| Formula | Space group | Case | expt. | Theory | Remark | Result |
|---|---|---|---|---|---|---|
| orthorhombic germanium monosulfide | Pnma | - | thermal conductivity = 2 W/(m K) (single crystal, 298 K, approximate) | Boltzmann equation in r2SCAN+D4 | - | share of the lattice thermal conductivity that is tunnelling between modes at 300 K by the Boltzmann equation in r2SCAN 2.00 %; mean lattice thermal conductivity at 300 K by the Boltzmann equation in r2SCAN 5.64 W/(m K); mean width of the phonons, as a share of their frequency, in r2SCAN with dispersion forces at 300 K 1.2 %; lattice thermal conductivity in its worst direction at 300 K by the Boltzmann equation in r2SCAN 1.83 W/(m K); ratio of the lattice thermal conductivity in r2SCAN with dispersion forces at 300 K in the best direction to that in the worst 5.9 |
| kesterite Ag2ZnSnTe4 | - | wavelength: 840, thickness: 500, diameter: 5, bias: 0, gap: HSE06, bands: semilocal | - | AMSET (on r2SCAN's bands) | - | mobility of electrons in the photodiode 3113.7 cm²/(V s); mobility of holes in the photodiode 187.7 cm²/(V s) |
| TaWN | P4/nmm | (001) facet | - | r2SCAN+rVV10 | - | work function 2.67 eV |
| HgZnSn2As4 | I-4 | temperature: 300 | - | HSE06+D3 | k-mesh untested | lattice thermal conductivity in its best direction at 300 K by the Boltzmann equation in HSE06 4.83 W/(m K); mean lattice thermal conductivity with one isotope of each element at 300 K by the Boltzmann equation in HSE06 4.66 W/(m K); lattice thermal conductivity along a at 300 K by the Boltzmann equation in HSE06 4.83 W/(m K); lattice thermal conductivity along b at 300 K by the Boltzmann equation in HSE06 4.83 W/(m K); lattice thermal conductivity along c at 300 K by the Boltzmann equation in HSE06 4.12 W/(m K) |
| tetragonal LaOF | P4/nmm | - | - | r²SCAN | - | shear modulus 52 GPa; Young's modulus 135 GPa |
| Sc2FeC2 | C2/m | - | - | r²SCAN | - | magnetic moment 0.00 μB per atom |
| Re2SbO6 | C2/c | - | - | r²SCAN | - | width of the hyperbolic range of photon energy 0.23 eV; chroma C* 8; lightness L* 54; redness a* 7; yellowness b* -3; least plasma energy over polarisations 0.63 eV |
| Sr3Ge2O7 | I4/mmm | - | - | DD-r2SCANH with spin-orbit coupling | - | theoretical band gap 4.52 eV |
| Dy3GaO6 | Cmc21 | - | - | r2SCAN0 | - | formation energy -3.53 eV per atom |
| CaAs2P | P-1 | - | - | r²SCAN | - | free path beyond which half of the heat is carried at 300 K by the Boltzmann equation in r2SCAN 19.1 nm; share of the heat-carrying phonons' scattering that is by four-phonon collisions at 300 K by the Boltzmann equation in r2SCAN 7.5 % |
| Li3La2Ni2 | Cmmm | - | - | r²SCAN | - | formation energy -0.13 eV per atom |
| Cd6GeO8 | Fm-3m | - | - | HSE06 | - | theoretical least direct gap 1.43 eV; theoretical band gap with spin-orbit coupling 1.42 eV |
| PrNdSb | I4/mmm | - | - | r2SCAN, for the best-conducting or the mean polarisation | above a zero of ε1 at 1.31 eV that is too damped to count | energy of the lowest plasmon for the best-conducting or the mean polarisation 13.75 eV |
| LaMn6Ge6 | Cmmm | (011) facet | - | r²SCAN | - | surface energy 1.02 J/m² |
| MgGa2SnN4 | I-42m | - | - | r2SCAN+rVV10 | - | formation energy -0.59 eV per atom |
| Pr2GeAs | Cmcm | (101) surface | - | r²SCAN | - | surface energy 0.77 J/m² |
| orthorhombic stannous tungstate | - | - | - | DD-r2SCANH with spin-orbit coupling | - | excess of the least direct gap over the band gap by DD-r2SCANH 0.01 eV |
| BaLaCu10 | Pmmm | - | - | r²SCAN | - | lowest plasma frequency of any direction 3.39 eV; highest plasma frequency of any direction 5.44 eV; plasma frequency along a 5.44 eV; plasma frequency along b 3.57 eV; plasma frequency along c 3.39 eV; root-mean-square Fermi velocity 4.80 10⁵ m/s |
| Ti5Nb3 | Pmm2 | - | - | r²SCAN | - | shear modulus 31 GPa; Young's modulus 87 GPa |
| ZrCu4Ag | F-43m | - | - | GGA-PBEsol | - | formation energy -0.18 eV per atom |
| SrGa4Se7 | Pmn21 | - | - | AMSET without the carriers' screening of phonons (r2SCAN's bands fitted to HSE06's, with spin-orbit coupling) | - | mobility of holes at 900 K by AMSET 1 cm²/(V s); peak power factor with holes at 900 K by AMSET 2.2 μW/(cm K²); Seebeck coefficient with 10¹⁹ holes per cm³ at 900 K by AMSET 516 μV/K; peak figure of merit with holes at 900 K for an assumed lattice 0.18; mobility of holes at 900 K by AMSET along the second-best axis 1 cm²/(V s); rate at which polar phonons scatter holes in the pure crystal at 900 K 776.0 per ps |
| Zr2CuSb3 | P-4m2 | - | - | GGA-PBEsol | - | density 7.90 g/cm³; energy above competing phases 69 meV/atom; states at Fermi level 0.60 per eV per atom |
| ordered BiTe0.5Se2.5 | P21/m | - | - | r2SCAN+D4 | - | shear modulus 7 GPa; Young's modulus 18 GPa |
| Cu3AsSe2S2 | Pmn21 | - | - | r²SCAN | - | formation energy -0.22 eV per atom |